| Crystal | System | Theory | Remark | Lower bound on the orders of magnitude by which uptake is faster on Cu(111) than on SiO2 at 150 °C | Upper bound on log10 of the uptake-rate ratio, Cu(111) to SiO2, at 150 °C |
|---|---|---|---|---|---|
| pair of bare Cu(111) and, as its reference, amorphous SiO2 with 4.1 OH/nm² | initial uptake of tetrakis(dimethylamido)hafnium after the inhibitor methanesulfonic acid (100 Pa; a full layer wherever it stays), precursor at 10 Pa | transition-state theory on rev-vdW-DF2//r²SCAN+rVV10 (no better than guessing on published processes) | this method missed its lab check on sticking probabilities; first steps on ideal surfaces, not a film's selectivity; one patch of a glass that a learned potential made; the limits are for a further step that takes 1 s or no time; the slab has a lower form; this approach missed its lab check on selectivity; uptake on Cu(111) is rough; uptake on SiO2 is rough | -2.1 | 21.5 |